- W₂CSi (space group Pmc2₁): PBEsol DOS near EF (about ±0.2 eV) 0.406 states/eV per atom
- AgCu₂Au (space group Pmmm): MN15-L (remark: doubtful: the average over energy may be far from the value at the Fermi level itself, and can even change the other way) DOS near EF (about ±0.2 eV) 0.262 states/eV per atom
- Zr4GaN2S (space group P-6m2): revTPSS DOS near EF (about ±0.2 eV) 0.388 states/eV per atom
- YLaSiSe (space group R3m), constrained to the LaYGeSe lattice: WC DOS near EF (about ±0.2 eV) 0.288 states/eV per atom, ⟨vF⟩ 3.490 10⁵ m/s
- AlTi₂N (space group R3m): r2SCAN DOS near EF (about ±0.2 eV) 0.442 states/eV per atom, ⟨vF⟩ 3.816 10⁵ m/s, free-carrier plasma energy averaged over all directions 3.879 eV, Drude plasma frequency for light polarized in the basal plane 4.270 eV, intraband plasma energy for polarisation parallel to the c axis 2.946 eV, direction-averaged resistivity scaling figure of merit (ρ0λ) 14.19 10⁻¹⁶ Ω m²
- SnGe₆C (space group P3m1), ε_[0001] = +1.5%, uniaxial: r2SCAN DOS near EF (about ±0.2 eV) 0.164 states/eV per atom, elastic strain energy 2.637 meV per atom, uniaxial normal stress (compression negative) 2.546 GPa
- CuPdRhHf (space group Pmmm): r2SCAN DOS near EF (about ±0.2 eV) 0.214 states/eV per atom, ⟨vF⟩ 3.574 10⁵ m/s, free-carrier plasma energy averaged over all directions 2.731 eV, direction-averaged resistivity scaling figure of merit (ρ0λ) 39.92 10⁻¹⁶ Ω m²
- Zr3Ga (space group Pm-3m), on the lattice of Zr3Sn: HSE06 DOS near EF (about ±0.2 eV) 0.624 states/eV per atom, ⟨vF⟩ 3.903 10⁵ m/s